Computed values

A surface Cu atom (bonded to 9 Cu, and to Cl and Al of the adsorbate; 0.1 Å above the adsorbate-free surface's top heavy atom) beside intact adsorbed AlMe2Cl on clean Cu(111) surface (adsorbate coverage of 1.14 per nm²) was studied in r2SCAN+rVV10, where its shortest bond length Cu-Cu equals 2.53 Å, its longest bond length Cu-Cu equals 2.56 Å, its bond length Cu-Cl (to the adsorbate) equals 2.39 Å and its bond length Cu-Al (to the adsorbate) equals 2.80 Å.